| crystal | system | method | remark | result |
|---|---|---|---|---|
| elementary step cyclo[C(CHCH)CHCHCHCH]* → cyclo[C(CHC)CHCHCHCH]* + H* on the Ir(111) surface | - | harmonic transition-state theory on rev-vdW-DF2 | this method missed its lab check on barriers | decadic logarithm of the forward rate coefficient in s⁻¹ at 200 °C 8.6; decadic logarithm of the forward rate coefficient in s⁻¹ at 300 °C 9.4; decadic logarithm of the forward rate coefficient in s⁻¹ at 400 °C 10.0; log10 kb (s⁻¹ per site, unit coverages) at 300 °C 8.8 |
| bare Mo(110) surface | O atom (in C8H10O2Ru; bonded to C, and to 2 Mo of the surface; one of 2 alike) of the adsorbed product of the step Ru(dmbd)(CO)3 → Ru(dmbd)(CO)2* + CO* (dmbd = 2,3-dimethylbutadiene), adsorbed at a surface density of 0.89 × 10¹⁴ per cm² | PBEsol ΔSCF on r²SCAN+rVV10 geometries | its lab check passed, but had no case like this; the product may have lower forms | binding energy of the O 1s photoemission line (zero at the Fermi level, calibrated using one measured line) 531.48 eV |